tetragonal Ga2TeS2 (I41md) by r²SCAN+rVV10 and r²SCAN → centre wavenumber of the strongest Raman band 214 cm-1, Raman peak area percent (strongest line) 41, Raman efficiency of the strongest peak 2200 ×10⁻⁹ per cm per sr, differential Raman cross section per unit volume summed over all lines 5500 ×10⁻⁹ per cm per sr, ⟨ε∞⟩ 6.01
trigonal Al3Sr3Ge2SbO14 (P321) by DFT (r2SCAN) → centre wavenumber of the strongest Raman band 550 cm-1, Raman peak area percent (strongest line) 18, Raman efficiency of the strongest peak 38 ×10⁻⁹ per cm per sr, differential Raman cross section per unit volume summed over all lines 210 ×10⁻⁹ per cm per sr, ⟨ε∞⟩ 3.06
monoclinic AlGa3N4 (Cm) by DFT (r2SCAN) → centre wavenumber of the strongest Raman band 556 cm-1, Raman peak area percent (strongest line) 20, Raman efficiency of the strongest peak 30 ×10⁻⁹ per cm per sr, differential Raman cross section per unit volume summed over all lines 150 ×10⁻⁹ per cm per sr, ⟨ε∞⟩ 5.07
triclinic TiZnSb2O6 (P1) by DFT (r2SCAN) → centre wavenumber of the strongest Raman band 69 cm-1, Raman peak area percent (strongest line) 22, Raman efficiency of the strongest peak 580 ×10⁻⁹ per cm per sr, differential Raman cross section per unit volume summed over all lines 2600 ×10⁻⁹ per cm per sr, ⟨ε∞⟩ 4.99
monoclinic Nb2O5 (niobia) (C2) by DFT (r2SCAN) → centre wavenumber of the strongest Raman band 407 cm-1, Raman peak area percent (strongest line) 22, Raman efficiency of the strongest peak 420 ×10⁻⁹ per cm per sr, differential Raman cross section per unit volume summed over all lines 1900 ×10⁻⁹ per cm per sr, ⟨ε∞⟩ 6.25
tetragonal Ga2Te5 (digallium pentatelluride) (I4/m) by r²SCAN+rVV10 and r²SCAN → centre wavenumber of the strongest Raman band 97 cm-1, Raman peak area percent (strongest line) 45, Raman efficiency of the strongest peak 41000 ×10⁻⁹ per cm per sr, differential Raman cross section per unit volume summed over all lines 92000 ×10⁻⁹ per cm per sr, ⟨ε∞⟩ 13.07
AgZn2InTe4 (I-42m) by r²SCAN+rVV10 and r²SCAN → centre wavenumber of the strongest Raman band 128 cm-1, Raman peak area percent (strongest line) 43, Raman efficiency of the strongest peak 3800 ×10⁻⁹ per cm per sr, differential Raman cross section per unit volume summed over all lines 9000 ×10⁻⁹ per cm per sr, ⟨ε∞⟩ 8.69
HfP2Se6 (R3) by r²SCAN+rVV10 and r²SCAN → centre wavenumber of the strongest Raman band 222 cm-1, Raman peak area percent (strongest line) 34, Raman efficiency of the strongest peak 4100 ×10⁻⁹ per cm per sr, differential Raman cross section per unit volume summed over all lines 12000 ×10⁻⁹ per cm per sr, ⟨ε∞⟩ 7.21